First-principles data

With rev-vdW-DF2, we obtain for the reaction Mo(CH2CHCH2)Cp(CO)* → MoCp(CO)* + CH2CHCH2* on Mo(321) a Mo-C separation at the saddle point for the dissociating bond of 2.90 angstrom, an imaginary frequency of the transition state (magnitude, rigid slab) of 155 cm-1, a net adsorbate charge at the transition state from Bader analysis of -2.77 e and a ZPE(TS) − ZPE(reactant state) of -0.04 eV.